Simulation summary

formula, space group, theory, calculated smallest direct gap [eV]
CF4, C2/c, M11, 17.45